DFT results

unsupported 8-cation-layer (011) slab cleaved from ferroelectric o-Hf$_{0.5}$Zr$_{0.5}$O$_{2}$ (Pca21), c as the polar axis, Hf and Zr alternating plane by plane, 37 Å² slab cell carrying 1 added F⁻ on its positive face and the same number of added H⁺ on its negative face by LDA on r2SCAN+rVV10 geometries (remark: not checked against measurements) -> surface energy per unit area (mean of both faces, relative to the crystal and free HF at 0 K) 1.13 J m-2, total energy referenced to the bulk monoclinic (P21/c) crystal and isolated HF molecules at T = 0 K 374.8 meV per cation, parent-crystal ΔE vs. bulk monoclinic (P21/c) 43.3 meV per cation
unsupported (111) nanosheet comprising 5 cationic layers of orthorhombic Pbcn-HfO$_{2}$, Miller indices referred to a 4.9 × 5.7 × 5.2 Å cell, under +3% biaxial strain, clean surfaces by PBEsol on r2SCAN+rVV10 geometries (remark: not checked against measurements) -> surface energy per unit area (mean of both faces, relative to the equally strained crystal) 1.35 J m-2, E − E$_{bulk}$(monoclinic P21/c, unstrained) 625.0 meV per cation, total energy of the uncleaved crystal at matching strain relative to that of undeformed monoclinic bulk (space group P21/c) 195.9 meV per cation, abs(E$_{vac}$(top face) − E$_{vac}$(bottom face)) 0.00 eV
unsupported 8-cation-layer (110) slab cleaved from ferroelectric o-ZrO$_{2}$ (Pca21), polar axis along c, 5 H$_{2}$O adsorbed on each surface per 37 Å² cell by one-shot HSE06 on r2SCAN+rVV10 orbitals and geometries (remark: the same calculation in r2SCAN+rVV10 missed its lab check) -> surface energy per unit area (mean of both faces, relative to the crystal and free H2O at 0 K) -0.69 J m-2, ΔE$_{ads}$ per H$_{2}$O vs. the bare slab (exothermic if negative) -1.029 eV